r²SCAN+U+rVV10 shifted to the HSE06 gap predicts that NaLiFeCl5 (#15) has a photon energy at which the direct absorption coefficient reaches 1 μm⁻¹ of 2.94 eV, a computed onset energy in excess of the band gap E_g of 0.09 eV, a photon energy at which the direct absorption coefficient reaches 10 μm⁻¹ of 3.06 eV, an α_dir(589 nm) of 0.00 per μm and an ideal PCE at 0.5 μm absorber thickness (direct transitions only) of 5.3 %.

r²SCAN shifted to the HSE06 gap predicts that Tl2PbP2O7 (R32) has a photon energy at which the direct absorption coefficient reaches 1 μm⁻¹ of 4.62 eV, a computed onset energy in excess of the band gap E_g of 1.03 eV, a photon energy at which the direct absorption coefficient reaches 10 μm⁻¹ of 4.68 eV, an α_dir(589 nm) of 0.00 per μm and an ideal PCE at 0.5 μm absorber thickness (direct transitions only) of 0.0 %.

r²SCAN+rVV10 shifted to the HSE06 gap predicts that Ba2SeF2 (#139) has a photon energy at which the direct absorption coefficient reaches 1 μm⁻¹ of 3.99 eV, a computed onset energy in excess of the band gap E_g of 0.14 eV, a photon energy at which the direct absorption coefficient reaches 10 μm⁻¹ of 4.86 eV, an α_dir(589 nm) of 0.00 per μm and an ideal PCE at 0.5 μm absorber thickness (direct transitions only) of 0.1 %.

r²SCAN+U shifted to the HSE06 gap gives BaCuFeF7 (#9) a photon energy at which the direct absorption coefficient reaches 1 μm⁻¹ of 3.91 eV, a computed onset energy in excess of the band gap E_g of 0.00 eV, a photon energy at which the direct absorption coefficient reaches 10 μm⁻¹ of 5.50 eV, an α_dir(589 nm) of 0.00 per μm and an ideal PCE at 0.5 μm absorber thickness (direct transitions only) of 0.1 %.

r²SCAN+U shifted to the HSE06 gap gives Li2FeIn(P2O7)2 (#1) a photon energy at which the direct absorption coefficient reaches 1 μm⁻¹ of 4.26 eV, a computed onset energy in excess of the band gap E_g of 0.01 eV, a photon energy at which the direct absorption coefficient reaches 10 μm⁻¹ of 4.33 eV, an α_dir(589 nm) of 0.00 per μm and an ideal PCE at 0.5 μm absorber thickness (direct transitions only) of 0.0 %.

r²SCAN shifted to the HSE06 gap gives KPaUO6 (Imma) a photon energy at which the direct absorption coefficient reaches 1 μm⁻¹ of 4.43 eV, a computed onset energy in excess of the band gap E_g of 0.64 eV, a photon energy at which the direct absorption coefficient reaches 10 μm⁻¹ of 4.54 eV, an α_dir(589 nm) of 0.00 per μm and an ideal PCE at 0.5 μm absorber thickness (direct transitions only) of 0.0 %.

r²SCAN+U shifted to the HSE06 gap gives Fr2NaMo3F12 (#166) a photon energy at which the direct absorption coefficient reaches 1 μm⁻¹ of 4.77 eV, a computed onset energy in excess of the band gap E_g of 1.28 eV, a photon energy at which the direct absorption coefficient reaches 10 μm⁻¹ of 7.65 eV, an α_dir(589 nm) of 0.00 per μm and an ideal PCE at 0.5 μm absorber thickness (direct transitions only) of 0.0 %.

r²SCAN+rVV10 shifted to the HSE06 gap gives SiPBr (#31) a photon energy at which the direct absorption coefficient reaches 1 μm⁻¹ of 3.31 eV, a computed onset energy in excess of the band gap E_g of 0.44 eV, a photon energy at which the direct absorption coefficient reaches 10 μm⁻¹ of 3.82 eV, an α_dir(589 nm) of 0.00 per μm and an ideal PCE at 0.5 μm absorber thickness (direct transitions only) of 2.3 %.